- monoclinic Ta-Ti-W-Al compound TaTi2W3Al2 (C2, #5): revTPSS (remark: doubtful: it includes the strain energy of another functional's geometry) energy of formation -0.12 eV/atom
- orthorhombic CuCaSrO2F2 (Cmcm, #63): PBEsol+DMFT largest instantaneous moment of a d shell 0.816 μB
- orthorhombic magnesium indium tin arsenide (MgIn2SnAs4) (Aem2, #39): PET-MAD-S 1.6 (machine-learned potential) transverse speed of sound in a polycrystal 2.153 km/s, elastic Debye temperature 235.7 K
- rhombohedral LaLuSbBi (R3m, #160): r2SCAN energy of formation -1.24 eV/atom
- CrIr5As (P4/mmm): r2SCAN net moment 0.16 μB/atom
- monoclinic Ti-Zn-Cd-In compound TiZnCd2In3 (C2/m, #12): MACE-MPA-0 (machine-learned potential) lowest optical phonon at the zone centre (negative if imaginary) 11.41 cm⁻¹
- orthorhombic Fe-Pt compound Fe7Pt (Pmmm, #47): LDA (remark: doubtful: it includes the strain energy of another functional's geometry) energy of formation 0.11 eV/atom
- monoclinic Al2Sr4Ge2AsP (Pm, #6): LDA median energy of the optical transitions 2.115 eV
- Kr (Fm-3m), at 4 GPa: LDA mean electron mass 0.33 m_e; vs experiment: Kr (solid, Fm-3m) at ambient pressure: electron mass 0.5 m_e (from Wannier series of methyl iodide impurity, impurity absorption spectra)
- monoclinic C18H10Cl2N2O4 (P21/c, #14): LDA theoretical band gap 0.00 eV
- Sr2MgS3 (P-3m1): PET-OMAD-S (machine-learned potential) bulk modulus 58 GPa
- triclinic Pb4Sr2O4BrCl3 (P1, #1), -1% (001) biaxial strain: GW (G0W0 from r2SCAN) theoretical band gap 3.45 eV
- monoclinic nickel thallium sulfide (NiTlS) (C2/m, #12): r2SCAN+rVV10 volume 20.2 Å³/atom
- tetragonal copper mercury tin telluride (Cu2HgSnTe4) (I-42m, #121), -1.5% (100) biaxial strain: PBEsol volume 29.2 Å³/atom
- tetragonal LiTaF6 (lithium hexafluorotantalate) (P42/mcm, #132): PBEsol (remark: without LO-TO splitting) top optical phonon 678 cm-1
- orthorhombic Ni-Au compound Ni5Au3 (Cmmm, #65): HSE12s (remark: doubtful: the cell isn't fully relaxed) theoretical band gap 0.00 eV
- tetragonal Co-Zn-Pd compound CoZn6Pd (P4/mmm, #123): PBEsol volume 13.0 Å³/atom
- tetragonal Ba-Sn-Bi compound Ba2SnBi5 (I4mm, #107), lattice fixed to that of Ba2AlBi5: PET-OMat-S (machine-learned potential) shear modulus (Hill average) 10.88 GPa, Young's modulus (Hill average) 29.28 GPa, elastic constant C11 70.67 GPa, elastic constant C12 38.32 GPa, elastic constant C13 13.39 GPa, elastic constant C33 38.03 GPa
- orthorhombic Co-Ni compound Co4Ni (Immm, #71): BEEF-vdW net moment 1.47 μB/atom
- orthorhombic AlGa3PAs3 (Pmm2, #25), [100] axis strained uniaxially by +1.5%: HSE06 volume 22.4 Å³/atom
- FeCoPtAu5 (Pmm2): optB88-vdW density of states within about 0.2 eV of the Fermi level 0.652 states/eV per atom, spin polarisation near the Fermi level -53.31 %, largest spin moment on one atom 2.938 μB
- monoclinic ordered SnSe0.6Te0.4 (C2/m, #12), under 1.5 GPa: r2SCAN volume 28.3 Å³/atom
- Re3PtS4Te4 (R3m): MACE-MPA-0 (machine-learned potential) energy of formation -0.32 eV/atom
- orthorhombic Ru-Pt-Ag compound Ru2Pt3Ag3 (Pmm2, #25): SevenNet-l3i5 (machine-learned potential) shear modulus (Hill average) 44.05 GPa, Young's modulus (Hill average) 121.9 GPa, Poisson's ratio (Hill average) 0.384, longitudinal speed of sound in a polycrystal 4.022 km/s, transverse speed of sound in a polycrystal 1.746 km/s, elastic Debye temperature 233.2 K